When AlCrNb (Amm2) is calculated with r2SCAN, the nearest neighbours (Cr–Cr) is 2.32 Å, the nearest neighbours (Cr–Al) is 2.46 Å, the nearest neighbours (Nb–Cr) is 2.87 Å and the nearest neighbours (Nb–Al) is 2.89 Å.

When Ir₄RhW (Cmmm) is calculated with r2SCAN, the interband ε2 (3 eV) is 28 and the interband ε2 (5 eV) is 9.8.

We ran r2SCAN on MgNa₂O₄Si (Pc) and found that its mean electron effective mass is 0.46 electron masses.

We ran r2SCAN on La₂MgZn (P4/mmm) and found that its absorption of a small sphere in water (400 to 700 nm) is 20 μm²/μm³ and its absorption of a small sphere in water (700 to 1350 nm) is 4.8 μm²/μm³.

We ran r2SCAN on MgNi₁₇Y (R3m) and found that its net magnetic moment is 0.5 μB per atom.

When Ba₂Ir₃NiSn₄ (P4̄m2) is calculated with r2SCAN, the states at Fermi level with spin-orbit coupling is 0.74 per eV per atom.

We ran r2SCAN on MgPt₄Y (F4̄3m) (remark: metallic, and in good metals electrons carry most of the heat) and found that its bulk over shear modulus is 2.59, its longitudinal sound speed is 4.41 km/s, its transverse sound speed is 2.23 km/s, its mean sound speed is 2.50 km/s, its Debye temperature is 284 K and its minimum lattice thermal conductivity is 0.72 W/(m K).

We ran r2SCAN on UNiGa (P-62m) and found that its states at the Fermi level is 0.51 per eV per atom.